DFT results

Within PBE+U, SrFeVF$_{10}$ (space group No. 7) is found to have a total magnetic moment per atom of 0.00 Bohr magnetons per atom.
Within GGA-PBEsol, a nanosheet of Cr$_{3}$Se$_{4}$ (uniaxial ε = +2% along the shortest lattice translation) is found to have a total magnetic moment per atom of 1.43 Bohr magnetons per atom.
VSnS$_{2}$Se$_{2}$ (space group No. 156) ((0001) biaxial strain, ε = +2.25%) was studied in LDA, where its total magnetic moment per atom equals 0.17 Bohr magnetons per atom.
Ba$_{2}$YFe$_{3}$O$_{8}$ (space group No. 123) was studied in r²SCAN, where its total magnetic moment per atom equals 0.00 Bohr magnetons per atom.
CdMnTi$_{2}$O$_{6}$ (space group No. 146) was studied in LDA, where its total magnetic moment per atom equals 0.50 Bohr magnetons per atom.
Within GGA-PBE, HfTiNbVN$_{4}$ (space group No. 10) (cell parameters taken from HfTiTaNbN$_{4}$) is found to have a total magnetic moment per atom of 0.13 Bohr magnetons per atom.
VTa$_{2}$NbS$_{8}$ (space group No. 47) ((001) biaxial strain, ε = -2%) was studied in r²SCAN, where its total magnetic moment per atom equals 0.15 Bohr magnetons per atom.
Within LDA, Mn$_{2}$Al$_{2}$PbSi (space group No. 99) is found to have a total magnetic moment per atom of 0.45 Bohr magnetons per atom.
SrAgMnAs$_{2}$ (space group No. 119) (cell parameters taken from SrCuMnAs$_{2}$) was studied in GGA-PBEsol, where its total magnetic moment per atom equals 0.77 Bohr magnetons per atom.
Within PBE+U, LiCrGe$_{2}$O$_{6}$ (space group No. 15) is found to have a total magnetic moment per atom of 0.30 Bohr magnetons per atom.
FeNiCdZn (space group No. 25) ((001) biaxial strain, ε = +2.4%) was studied in GGA-PBE, where its total magnetic moment per atom equals 0.77 Bohr magnetons per atom.
Ge$_{2}$VSbTe$_{5}$ (space group No. 156) was studied in HSEsol, where its total magnetic moment per atom equals 0.22 Bohr magnetons per atom.